First-principles data

Task: estimate the LAK on r2SCAN geometries result for an O atom (bonded to 4 In; 3.65 Å from the defect) (the higher in coupling of 2 such) at an O vacancy (charge +2; the missing O was bonded to 3 In; nearest metals In at 2.2 Å, In at 2.6 Å, In at 2.7 Å, In at 3.4 Å and In at 3.7 Å) in amorphous In2O3 (remark: such values missed their lab check; a learned potential made the glass; includes a lasting rearrangement of the glass).
Answer: electric quadrupole coupling constant C_Q of the O-17 nucleus -2.32 MHz

Task: estimate the PBE0-D3(BJ)//ωB97X-D3(BJ) result for the gas-phase DEA channel As(SiH3)3 + e⁻ → As(SiH3)2⁻ + SiH3 (remark: not checked against measurements).
Answer: thermochemical onset at 0 K 0.71 eV

Task: estimate the HSE result for Ge on Ca's site in CaF2 (Fm-3m) (remark: the host's gap may be too narrow).
Answer: (+2/0) defect level above the top of the valence band 4.17 eV, (+2/0) defect level below the bottom of the conduction band 5.27 eV, (-3/-4) defect level above the top of the valence band 9.12 eV and (-3/-4) defect level below the bottom of the conduction band 0.33 eV

Task: estimate the PBE0-D3(BJ)/SMD//B3LYP-D4 result for OH⁻ attack on a Si(OH)F2-OSiH3 cluster representing SiO2 with Si–O bond rupture in aqueous medium (3 additional explicit H₂O, etchant at 1 mol L⁻¹, associative reaction path) (remark: this method missed its lab check).
Answer: Δ‡G at 25 °C (greatest increase from the reactants or any preceding local minimum) 55.2 kJ mol⁻¹ and log10 of the pseudo-first-order Eyring rate constant per bond in s⁻¹ at 25 °C and 1 mol/L etchant 3.1

Q: What does rev-vdW-DF2 give for CH3C(C)O* → CH2C(C)O* + H* on Mo(321) (remark: this method missed its lab check)?
A: The E_a from the adsorbed reactant is 0.61 eV.

Q: What does a collision-limit estimate on PBE0-D3(BJ) with Lindemann falloff give for the gas-phase reaction CF2CO → CF2 + CO (remark: not checked against measurements)?
A: The log10 of the upper-bound first-order rate constant (s⁻¹) at 300 °C under 100 Pa of N2 is 4.9.

Q: What does LAK give for interstitial N in a heterostructure of monoclinic HfO2(010) between Pt(111) electrodes (1.2 Å from the outermost electrode layer at interface 1, areal density 9.4×10¹³ cm⁻²) (remark: one site in one model; run without spin)?
A: The electrons donated by the defect to the electrode (Bader) is -0.94 and the atoms-in-molecules (AIM) net charge on the nitrogen atom is -1.09 e.

Task: estimate the LAK + a wind-force scattering model result for the hop of a single Zr impurity into an adjacent W vacancy in cubic W (Im-3m, No. 229) (jump distance 2.74 Å, fractional displacement (0.5, 0.5, 0.5)) (remark: the same calculation in r2SCAN missed its lab check; its sign is often wrong in transition metals).
Answer: electromigration wind-force coefficient K, Z*_wind × ρ, with j parallel to the jump vector (negative = force in the direction of electron flow) 26 μΩ-cm

Task: estimate the HSE06 ΔSCF on r2SCAN geometries result for Ge on Si's site in β-Si3N4 (P63/m) (charge -2, atom: Ge with 3 N at 1.94 to 2.01 Å, part of the defect) (remark: such values missed their lab check).
Answer: Ge 2p core-level binding energy shift relative to substitutional Ge on the Si site in charge state 0 -2.77 eV

Task: estimate the scalar-relativistic CCSD(T) result for an isolated pair of neutral Kr and Pd atoms (lowest electronic state found, relative to the separate atoms) (remark: not checked against measurements).
Answer: E_int at R = 1 Å 188.4 eV, E_int at R = 1.1 Å 117.3 eV, E_int at R = 1.2 Å 74.33 eV, E_int at R = 1.3 Å 47.66 eV, E_int at R = 1.4 Å 30.65 eV and E_int at R = 1.5 Å 19.61 eV

Task: estimate the GGA-PBEsol result for O_i at the t-MoSi2(110)/3C-SiC(111) CSL interface (Si-terminated SiC) (solute coverage 1 atom per 0.71 nm², 4:9 coincidence cell, 0.1° rotation, SiC strained -2% and -2.3%) (remark: the same calculation in r2SCAN missed its lab check; an idealized interface, with no sites tried inside the SiC; includes a transfer of charge that parted faces wouldn't have).
Answer: Rice-Wang strengthening energy per solute atom (positive = strengthening, negative = embrittling), solute remaining on the SiC surface -1.20 eV

Task: estimate the scalar-relativistic r2SCAN result for an isolated pair of neutral I and Ba atoms (lowest electronic state found, relative to the separate atoms) (remark: not checked against measurements).
Answer: E_int at R = 0.8 Å 808.5 eV, E_int at R = 0.9 Å 523.4 eV, E_int at R = 1 Å 346.1 eV, E_int at R = 1.1 Å 236.9 eV, E_int at R = 1.2 Å 166.5 eV and E_int at R = 1.3 Å 119.0 eV

Task: estimate the rev-vdW-DF2 result for SiF2* dissociation into SiF* and F* on the Si-terminated C49-TiSi2(021) surface (a < c < b) (remark: this method missed its lab check).
Answer: E_a from the adsorbed reactant 0.76 eV and saddle-point energy with respect to the gaseous reactant -1.15 eV

Q: What does r2SCAN with half a core hole give for an O atom (of a hydroxyl; neighbours In at 2.08 Å (which has 4 O), In at 2.15 Å (6 O); H at 0.985 Å; 0.98 Å from the defect) at interstitial H (charge +1; as a hydroxyl; nearest metals Ga at 2.4 Å, In at 2.4 Å, In at 2.7 Å, Zn at 2.8 Å and Zn at 3.0 Å) in amorphous In-Ga-Zn oxide (In:Ga:Zn = 2:1:2) (remark: such values missed their lab check; a learned potential made the glass)?
A: The chemical shift of the O K absorption edge onset vs. the same atom with the defect absent is 2.43 eV and the defect-induced shift of the same atom's O K-edge absorption centroid is 1.48 eV.

Task: estimate the r2SCAN+rVV10 result for a surface Ti atom (bonded to 5 N, and to C of the adsorbate; 0.1 Å above the adsorbate-free surface's top heavy atom) beside intact adsorbed W(CO)6 on clean (100)-oriented TiN surface (areal coverage of 0.86 per square nanometer).
Answer: min. Ti-N bond distance 2.15 Å, distance from Ti to its farthest bonded N neighbor 2.21 Å and Ti–C(ads) bond length 2.13 Å

Q: What does r2SCAN+rVV10 give for the reaction O-H* + MoOCl4 → O-MoCl4(OH)* (addition across a double bond) on α-cristobalite SiO2(101) with single silanols (one OH per surface Si) at 4.9 per nm² (cell cross-section 1.63 nm² parallel to the surface)?
A: The zero-point correction to E_a from the adsorbed state is -0.02 eV, the zero-point vibrational energy (ZPVE) correction to the TS energy, relative to the separated reactants is 0.01 eV, the ZPE correction to the adsorption energy of the unreacted adsorbed state is 0.03 eV and the ZPE(product) − ZPE(separated reactants) is 0.01 eV.

Task: estimate the HSE06 on r2SCAN geometries result for InAs (F-43m) with Se on 6.25% of the As sites (1.1×10²¹ cm⁻³) (periodic array of neutral dopants, at the undoped r2SCAN+rVV10 lattice, no spin-orbit coupling) (remark: not checked against measurements).
Answer: Fermi energy referenced to the CBM (RBA, dopant-free host, same electron density) 1.501 eV and electronic density of states at E_F from the undoped band structure, rigidly filled with the same number of conduction electrons 5e+21 per eV per cm³

Task: estimate the r2SCAN+rVV10 result for Ca-doped polar orthorhombic Hf0.5Zr0.5O2 (Pca2₁) with Ca on 3.12% of cation sites and charge-compensating vacancies on 1.56% of O sites ((111) thin film under +2% biaxial strain, one quasirandom Zr16Hf15CaO63 supercell) (remark: not checked against measurements).
Answer: a 5.296 Å, unit-cell edge b 5.089 Å and unit-cell parameter c 5.114 Å

Task: estimate the rev-vdW-DF2//r2SCAN+rVV10 result for the reaction H(g) → H(surface) on bare InP(110) following hydrogen adsorption, 4.1 × 10¹⁴ cm⁻² H added (simulation cell with a 1.47 nm² cross-section parallel to the surface) (remark: r2SCAN+rVV10 missed its lab check on metals).
Answer: cumulative average reaction energy up to this coverage, starting from zero -2.57 eV

Task: estimate the B2GP-PLYP-D3(BJ)//ωB97X-D3(BJ) result for gas-phase negative ion formation via e⁻ + TaHF4 → TaHF3 + F⁻ (remark: not checked against measurements).
Answer: thermochemical onset at 0 K 2.73 eV

Q: What does detailed balance with unit sticking on optB88-vdW//rev-vdW-DF2 give for CH3 adsorbed on Cu(111) (remark: the same calculation in rev-vdW-DF2 missed its lab check on binding energies)?
A: The log₁₀ of the desorption rate coefficient in s⁻¹ at 200 °C is 0.6, the log₁₀ of the desorption rate coefficient in s⁻¹ at 300 °C is 3.3 and the log₁₀ of the desorption rate coefficient in s⁻¹ at 400 °C is 5.1.

Task: estimate the optB88-vdW//rev-vdW-DF2 result for the dissociation of adsorbed CCHCHCHC into adsorbed CCHCHCC and H on Al/Ni-terminated NiAl(110) with 8.5 preadsorbed O atoms per nm² (0.94 nm² of surface per periodic cell) (remark: not checked against measurements; the layer rearranges into a higher form than its reference, and a lower one may exist).
Answer: reaction energy at infinite separation of the adsorbed species 1.40 eV

Task: estimate the optB88-vdW//rev-vdW-DF2 result for CH3N(CH2)CH2CH(CH3)O* → CH3N(CH)CH2CH(CH3)O* + H* on Ni(111) (remark: not checked against measurements).
Answer: reaction energy at infinite separation of the adsorbed species 0.03 eV

Task: estimate the r²SCAN result for LaIr5 (P6/mmm) (r2SCAN structure).
Answer: ρλ along the a axis at constant λ 9.34 ×10⁻¹⁶ Ω m², ρ₀λ product along c (constant mean free path approximation) 5.58 ×10⁻¹⁶ Ω m² and ρλ product (constant mean free path, from the direction-averaged conductivity) 7.63 ×10⁻¹⁶ Ω m²

Task: estimate the r²SCAN result for Ga migration by the vacancy mechanism in fcc Ir (Fm-3m) (path: the lowest for long-range travel, on Ir's site, paired with a vacancy of Ir).
Answer: E_mig 2.41 eV

Task: estimate the HSE06-D3//r2SCAN+rVV10 result for ZrCp(NMe2)3 adsorbed on hydroxylated anatase TiO2(001), with 4.7 terminal OH per nm² (coverage 0.78 per nm², intact) (remark: not checked against measurements; the real surface's reconstruction is left out; at best metastable, as a reacted form is lower in r2SCAN+rVV10).
Answer: energy of adsorption, negative when adsorption is favorable -1.27 eV

Task: estimate the PBEsol + Boltzmann transport with a constant mean free path result for α-MoSi2 (cell and coordinates from the r²SCAN meta-GGA) (remark: the same calculation in r2SCAN missed its lab check).
Answer: apparent carrier concentration from the magnitude of the mean Hall coefficient at 295 K 1.35 ×10²² cm⁻³ and Hall mobility at 295 K divided by the mean free path in nm 0.872 cm2/V·s

Task: estimate the r2SCAN+rVV10 result for Sc adatom on free-standing 1H-MoSe2 monolayer with a Mo monovacancy (adsorption geometry, 80-atom sheet under periodic boundary conditions).
Answer: top filled electronic level, measured from the vacuum level on the side where the atom sits -5.56 eV and lowest unoccupied molecular orbital (LUMO) energy with respect to the vacuum on the atom's side of the sheet -5.08 eV

Task: estimate the transition-state theory on optB88-vdW//r2SCAN+rVV10 (no better than guessing on published processes) result for the initial uptake of (2,4-dimethylpentadienyl)(ethylcyclopentadienyl)ruthenium after the inhibitor butanal (100 Pa; a full layer wherever it stays) on clean Ru(0001) vs. amorphous SiO2 with 4.1 OH/nm² (precursor pressure at the surface 10 Pa) (remark: r2SCAN+rVV10 missed its lab check on sticking probabilities; first steps on ideal surfaces, not a film's selectivity; one patch of a glass that a learned potential made; the slab has a lower form; this approach missed its lab check on selectivity; uptake on Ru(0001) may be too high; uptake on SiO2 is rough).
Answer: log10 of the relative uptake rate on Ru(0001) versus SiO2 at 250 °C -4.8 and log10 of the relative uptake rate on Ru(0001) versus SiO2 at 350 °C -5.0

Task: estimate the HSE result for a trivalent carbon defect bonded to three silicon atoms near the interface of SiO2 on the polar faces of 4H-SiC (0.8 Å into the 4H-SiC from interface 2, the C face, (000-1), of 4H-SiC against SiO2, total charge +1, reaction: C-H → bare C + H in a nearby bond) (remark: one path at one site in one model; the bonds that change differ from those named; this method missed its lab check).
Answer: barrier height for the reverse reaction 1.03 eV

Q: What does r²SCAN give for polar orthorhombic (Pca21) ZrO2 with Gd on 6.25% of the cation sites, Ge on 3.12% of the cation sites and compensating vacancies on 1.56% of the O sites (stress-free, one quasi-random Zr29Gd2GeO63 cell, single domain, axis 1 the long one and 3 along the polarization as counted from fluorite) (remark: not checked against measurements)?
A: The elastic tensor component C44 is 68 GPa, the elastic tensor component C55 is 59 GPa and the elastic tensor component C66 is 97 GPa.

Task: estimate the r2SCAN+rVV10 result for tBuOH adsorbed on hydroxylated monoclinic ZrO2(-111), with 4.5 bridging OH per nm² (0.75 intact molecules per nm²) (remark: a bond of the surface opens).
Answer: E_def,surf 0.54 eV, energy cost of distorting the adsorbate from its free geometry to its adsorbed geometry 0.10 eV, interaction energy of the deformed adsorbate and surface -2.00 eV and nonlocal dispersion contribution to the adsorption energy -0.33 eV